First-principles data

r²SCAN+rVV10 predicts that Gd4Te7 (P-4m2) (remark: the magnetic order is undecided) has a largest atomic magnetic moment of 7.06 μB and a magnitude of the spin polarization at the Fermi level of 5 %.

r²SCAN+rVV10 gives RbSe3Ta (#36) a calculated E_gap of 0.00 eV.

r2SCAN predicts that BBeLiN2 (#67) has a V/N of 9.9 A^3/atom.

r²SCAN+rVV10 predicts that O4RbScTi (#2) has a V/N of 14.2 A^3/atom.

r2SCAN predicts that B2CsO6Pa (#141) (ISPIN = 1) has a ΔEf of -2.94 eV/atom.

r²SCAN+U gives F12Li5Ni2 (#146) a V/N of 9.5 A^3/atom.

r²SCAN+rVV10 predicts that BiKPb (#186) has a Debye sound velocity of 1.47 km s⁻¹, a fastest elastic wave speed in any crystal direction of 2.47 km s⁻¹, a minimum sound velocity over all directions of 1.12 km s⁻¹, an acoustic impedance Z (polycrystal) of 15.3 MRayl and an amorphous limit of the lattice thermal conductivity at 300 K from the Cahill model of 0.24 W/(m K).

PBE predicts that PuRuY2 (#123) has a largest atomic magnetic moment of 5.71 μB, a volume magnetization μ0M of 0.00 T, a magnitude of the spin polarization at the Fermi level of 0.0 % and an energy of the lowest non-ferromagnetic order relative to the ferromagnetic state of -9 meV per magnetic atom.

PBE gives Cs2ZrTe3 (C2/m) a net spin moment of 0.00 μB per atom.

r²SCAN+U+rVV10 gives CoKO2 (#122) a theoretical density of 3.73 g/cm³. Experimentally, CoKO2 (tetragonal, P4/nmm) has a density of 3.65 g/cm³ (powder, directly measured, not X-ray density).

r2SCAN predicts that Ca3O6PtSr (#167) has a ΔEf of -2.50 eV/atom.

r²SCAN+U gives CsKMn3Al2O9 (Cmcm) a V/N of 13.0 A^3/atom.

r²SCAN+rVV10 gives Ba3CoO5 (#140) a theoretical density of 6.03 g/cm³ and an energy of cohesion of 5.35 eV/atom.

r²SCAN+D4 gives Bi4Al3I13 (Pm) a net spin moment of 0.00 μB per atom.

r²SCAN+U gives ClCrO (#59) (remark: the magnetic order is undecided) a largest atomic magnetic moment of 2.47 μB, a volume magnetization μ0M of 0.70 T and an energy of the lowest non-ferromagnetic order relative to the ferromagnetic state of 0.0 meV per magnetic atom.

PBE predicts that double perovskite Ba2ILiO6 has a net spin moment of 0.00 μB per atom.